Computed values

Crystal  Case  Theory  Remark  Ground-state q_Bader(O) [e]  Bader charge on O in the core-hole state, including the charge of the hole [e]
α-cristobalite SiO2(101) surface with 4.9 single silanol groups per nm²  surface O atom (bonded to H, and to Cl of the adsorbate; accepting an H bond from O, donating an H bond to O; 1.4 Å above the adsorbate-free surface's top heavy atom) beside reacted ClF3 (split into ClF2HO (with OH from the slab, with no bond to the surface) and F (on Si)), surface concentration Γ = 0.61 nm⁻²  r²SCAN on r²SCAN+rVV10 geometries  other products may be lower  -0.97  -0.64